Ti6CuAl2 intermetallic in P-62m
functional: PET-MAD-S 1.6 (machine-learned potential)
Hill-averaged shear modulus G_H: 58.98 GPa
E_Hill: 150.8 GPa
single-crystal elastic constant C11: 196.6 GPa
single-crystal elastic constant C12: 82.06 GPa
single-crystal elastic constant C13: 74.70 GPa
single-crystal elastic constant C33: 166.7 GPa

PdAu4SnAs2 (palladium gold tin arsenide) in Immm
functional: r²SCAN
enthalpy of formation: 0.02 eV atom⁻¹

ordered Na0.5Li0.5SnBr3 in R3, neutral antisite Na on the Sn sublattice (site 1 of 2), 30-atom simulation cell, with respect to the elemental phases
functional: PBEsol
E_form: -0.92 eV

ordered Cs0.75Rb0.25Br in Cmmm, Te-on-Br substitution (next to 5 Cs and 1 Rb), 1 out of 16
functional: vdW-DF2
remark: doubtful: differences from other cells or methods may come from unequal k-meshes, smearings or other settings
largest on-site spin moment: 0.412 Bohr magnetons